SiH3CH2CHCH2(ads) on PtSi(011) (b < a < c setting) with outermost Si layer by RPBE//rev-vdW-DF2 (remark: the same calculation in rev-vdW-DF2 missed its lab check) -> adsorption energy (negative if bound) -0.80 eV, formation energy (against CH4(g), SiH4(g) and H2(g)) 2.57 eV
amorphous InGaZnO4 of low density (5.24 g/cm³), O atom (bonded to 1 In, 1 Ga and 1 Zn at 1.82 to 2.14 Å), defect-free, quenched sample 6 by r2SCAN (remark: such values missed their lab check; a learned potential made the glass) -> quadrupole coupling C_Q of ¹⁷O 5.27 MHz, field-gradient asymmetry η 0.25
amorphous SiO2 with 4.1 OH per 100 Å² of surface, reaction O-H* + Ru(dmpd)2 → O-Ru(dmpd)* + Hdmpd (Ru(dmpd)2 = bis(2,4-dimethylpentadienyl)ruthenium) at a full inhibitor layer of (dimethylamino)trimethylsilane (bound by SiMe3(NMe2) + H* → SiC3H9* + C2H7N; 2.8 per nm²), less one molecule per cell,, slab cell with a surface area of 1.45 nm² by r2SCAN+rVV10 (remark: not checked against measurements; one patch of a glass that a learned potential made; the slab has a lower form) -> transition-state energy (relative to the separated reactants) 0.58 eV, activation barrier (from the adsorbed state) 1.33 eV, shift of the transition-state energy by the inhibitor (inhibited less uninhibited surface, each at its best site) 0.48 eV, reaction energy (from the separated reactants to the adsorbed products) 0.16 eV, reaction energy (from the separated reactants to the separated products) 0.96 eV
amorphous HfO2 with 6.7 OH per 100 Å² of surface, reaction Ru(tmm)(CO)3 → Ru(tmm)(CO)2* + CO (Ru(tmm)(CO)3 = tricarbonyl(trimethylenemethane)ruthenium) at a full inhibitor layer of butylphosphonic acid (bound by BuPO3H2 + OH* → PC4H10O3* + H2O; 3.3 per nm²), less one molecule per cell,, surface cell area 1.19 nm², p = 10 Pa by transition-state theory on ωB97M-V//r2SCAN+rVV10 (remark: not checked against measurements; an unconfirmed saddle; one patch of a glass that a learned potential made; with estimated vibrations) -> log10 of the net rate per site in s⁻¹, ignoring competing reactions (150 °C) -15.9, log10 of the net rate per site in s⁻¹, ignoring competing reactions (250 °C) -12.9, log10 of the net rate per site in s⁻¹, ignoring competing reactions (350 °C) -10.9